Calculated properties

We ran N12 on a substitutional zirconium impurity at the hafnium site in Hf2Nb2Ti3C7 [R-3m] (dopant: Zr, 16.7%) and found that its DOS near EF (about ±0.4 eV) is 0.236 states/eV per atom.